thallium tantalum oxide (TlTaO4) [P2/c] was studied in SevenNet-l3i5+D3(BJ) (machine-learned potential), where its volume per atom equals 13.0 A^3/atom. CaInNiO4 [P212121] was studied in PBE+U, where its ΔEf equals -1.84 eV atom⁻¹. Within MS2, Cu3LiNaKP2 [R3m] (remark: doubtful: it includes the strain energy of another functional's geometry) is found to have a ΔEf of -0.32 eV atom⁻¹. Within PET-OMAD-S (machine-learned potential), lithium gallium tin selenide (LiGaSnSe4) [Ama2] is found to have a volume per atom of 25.3 A^3/atom. Within DFT-PBEsol, Al4Co5 intermetallic [I4/mmm] (cell parameters taken from Fe4Co5) is found to have a calculated band gap Eg of 0.00 eV. Within hybrid DFT (HSE06), zinc cyanamide [P6_3/mmc] is found to have an elastic stiffness constant C33 of 406.1 GPa, an elastic stiffness constant C44 of 10.17 GPa and a polycrystalline Poisson's ratio ν (Hill average) of 0.378. Within SevenNet-0 (machine-learned potential), SrNi2Ga2 intermetallic [I4/mmm] (remark: without LO-TO splitting) is found to have a top zone-centre optical mode of 235 1/cm. Within DFT-PBEsol, RhAg3Cu4 intermetallic [I4/mmm] is found to have a ΔEf of 0.10 eV atom⁻¹.